Formula	Symmetry	measured	Method	Remark	Formation energy [eV/atom]
hexagonal In3PdRh2Y3	P-62m, #189	-	WC	doubtful: it includes the strain energy of another functional's geometry	-0.79
monoclinic Ag2ThBa2Se5	C2/m, #12	-	r2SCAN	-	-1.66
1T-titanium ditelluride	P-3m1, #164	formation enthalpy -50.9 kcal/mol	rev-vdW-DF2	-	-0.72
Mg2ZrTiO6	R3	-	SevenNet-0+D3(BJ) (machine-learned potential)	-	-3.09